First-principles data

| Compound | Space group | System | Theory | Remark | Result |
|---|---|---|---|---|---|
| HfF₄(1̄11) surface | - | reaction HfH2* + F* + SiH4(g) → HfH3* + SiH3F(g) at a top Hf atom (originally bonded to 6 F), A = 1.78 nm² per surface cell | r2SCAN+rVV10 | not checked against measurements | reaction energy of the ligand's uptake 0.92 eV |
| AlH₃* + CuCl* → AlH₃Cl* + Cu* reaction on η2-phase CuAl(001) (Al/Cu-terminated, b < c < a) | - | - | harmonic transition-state theory on r2SCAN+rVV10//rev-vdW-DF2 | the same calculation in rev-vdW-DF2 missed its lab check on barriers; a lower path, on which other bonds change too, may exist | log10 of the forward rate constant in s⁻¹ (200 °C, per site at unit coverages) 5.2; log10 of the forward rate constant in s⁻¹ (300 °C, per site at unit coverages) 6.5; log10 of the forward rate constant in s⁻¹ (400 °C, per site at unit coverages) 7.4; log10 of the backward rate constant in s⁻¹ (300 °C, per site at unit coverages) 8.3 |
| wurtzite-structure ZnS with 50% of its cation sites occupied by Cd | - | cell relaxed to zero stress, single Zn₂₄Cd₂₄S₄₈ SQS, lowest-energy polarization inversion path found with no imposed uniformity, 48 f.u. | r2SCAN+rVV10 | not checked against measurements | switching barrier 78.3 meV per formula unit |
| wurtzite beryllia | - | B_Be center, total magnetization (μB): 0 for q = -3, 1 for q = -4, metastable minimum for q = -3 | HSE06 | the same atoms are lower as another defect; an unsure charge correction; such barriers missed their lab check, and real ones can be far lower | classical capture barrier from the configuration-coordinate curves (electron capture at charge -3) 0.07 eV; Marcus capture barrier (electron capture at charge -3) 0.04 eV |
| hydroxylated MgO (111) facet (initially 13.1 bridging OH/nm²) at a surface uptake of 8.7 HCl/nm² | - | A = 0.92 nm² per surface cell | r2SCAN+rVV10 | a rebuilt layer, which a real surface needn't reach | number of broken back bonds in the cell 15 |
| TaN | P-62m | Ar trapped at a vacancy of Ta, the lowest of the inequivalent Ta sites, Ar next to 3 N and 1 Ta, including the vacancy's formation, Ar taken from Ar gas, removed Ta referred to the pure element | r2SCAN+rVV10 on rescaled r2SCAN geometries | not checked against measurements | solution energy (without zero-point energy) 9.16 eV; solution energy (with zero-point energy from r2SCAN) 9.21 eV |
| ZrN | Fm-3m | under a constant hydrostatic tension of 2 GPa, in tension along [100], other stresses relaxed, stress and strain counted from the hydrostatic state | r2SCAN | - | lowest phonon frequency (over a small supercell's wavevectors without the translations, negative if imaginary, at 5% tensile strain) 2.86 THz; lowest phonon frequency (over a small supercell's wavevectors without the translations, negative if imaginary, at 7.5% tensile strain) 2.03 THz |
| N dangling bond (backed by two Si) with Se in place of the N near the interface of SiO2 on Si3N4 | - | distance from interface 1 into the amorphous Si₃N₄: 4.4 Å | HSE06 | one site in one model | net spin moment (charge state 0) 0.00 μB; length of the Se atom's shortest bond, to Si (charge state 0) 2.229 Å; intrinsic atomic orbital (IAO) charge of the Se atom (charge state 0) -0.33 e |
| abstraction Ru(CH2CHCHCH2)(PhEt)(g) + F(g) → Ru(cyclo[C(CHCH₃)CHCHCHCHCH])(CH₂CHCHCH₂)(g) + HF(g) | - | PhEt: ethylbenzene | ωB97X-D3(BJ) | - | reaction entropy at 298 K and 1 bar 21.2 J/(mol K); zero-point contribution to the reaction enthalpy -12.6 kJ/mol |
| substitutional Ni at the Si site 1.9 Å below the Co/Si-terminated CoSi₂(110) surface | - | nickel relaxes away from the ideal site | RPBE on rescaled rev-vdW-DF2 geometries | the same calculation in rev-vdW-DF2 missed its lab check on pure metals | substitution energy (Ni taken from ferromagnetic solid Ni, Si returned to solid Si) 0.67 eV; segregation energy (from the like site 3.8 Å deep, negative if this site is favored) -0.23 eV |
| Ru(0001) surface step HCHO(a) → CH₂(a) + O(a) (1.9 MeCp/nm² preadsorbed) | - | lateral cell area: 1.59 nm² | harmonic transition-state theory on RPBE//rev-vdW-DF2 | any barrier to entering the layer is left out | log10 of the reaction probability per collision from the gas (300 °C, if the layer doesn't block it) -6.4 |
| interstitial O near the a-ZrO₂/a-Al₂O₃ interface | - | site 0.2 Å deep on the a-Al₂O₃ side of interface 2, coordination 1 Al + 1 O + 2 Zr for q = 0, 1 Al + 2 Zr for q = -2 | HISS | one site in one model; not converged with the cell's size; the same calculation in HSE06 missed its lab check | transition level above valence band of amorphous ZrO2 (0/-2) 2.61 eV |
| arsenic vacancy (V_As) close to the interface of gallium-terminated GaAs(001) with HfO₂ | - | site 1.8 Å inside GaAs from interface 1, where the upper (001) face of GaAs, terminated by cations, meets HfO₂, with 4 Ga nearest neighbours | HSE06 | one site in one model; the defect moves or rebonds away from this site | net spin moment (charge state -3) 0.00 μB; shortest distance across the vacancy, Ga-Ga (charge state -3) 2.43 Å |
| aqueous [WO(C₃H₂O₄)(OH)(H₂O)₂] complex | - | distorted octahedral, doublet, ligand bound by 2 carboxyl O; ligand, in any protonation state: malonate | B3LYP-D4/C-PCM with no outer waters | - | highest harmonic wavenumber 3824 cm-1 |
| added Zn atom in a-HfO₂ | - | charge state 0, averaged over the lowest-energy site in each cell | r2SCAN | a learned potential made the glass; charge or spin leaves the guest in some cells | Bader charge of Zn 0.49 e; net spin moment 0.0 μB |
| germanium in place of an tungsten atom in amorphous W₂C | - | averaged over sites | r2SCAN | not checked against measurements; a learned potential made the glass | substitution energy (against bulk Ge and bulk W) 1.08 eV |